DFT results

1. Ti₃Co₂Al₃ [P-62m], (10-10) surface, 11.6 Å thin film: DFT-HSE06 (remark: doubtful: it includes the strain energy of another functional's geometry) surface energy 2.62 J/m2
2. NaVF₄ [P2₁/c], (001) surface, 11.0 Å thin film: HISS (remark: doubtful: it includes the strain energy of another functional's geometry) surface energy 0.53 J/m2
3. CsRbPdS₂ [Imm2], (100) surface, 11.0 Å thin film: DFT-PBEsol surface energy 0.69 J/m2
4. Zr3SnN [Cmcm], (100) surface, 3.4 Å film: vdW-DF2 (remark: doubtful: it includes the strain energy of another functional's geometry) surface energy 1.30 J/m2
5. RuNiAl [Cmcm], (001) surface, 9.4 Å thin film: MACE-MPA-0 (machine-learned potential) surface energy 2.07 J/m2
6. ZrCuGe [Pnma], (001) surface, 14.6 Å thin film: PET-OMat-S (machine-learned potential) surface energy 1.79 J/m2
7. ordered GaAs₀.₈Sb₀.₂ [I-4m2], (100) surface, 8.1 Å thin film: DFT (LDA) (remark: doubtful: it includes the strain energy of another functional's geometry) surface energy 0.74 J/m2
8. Zr₂AuAg [P4/mmm], (110) surface, 4.3 Å thin film: EAM (force field) surface energy 1.35 J/m2